Computed values

[PW91] LiAg [Pm-3m], on the lattice of ScAg (remark: without LO-TO splitting): highest optical phonon frequency at Γ = 228 1/cm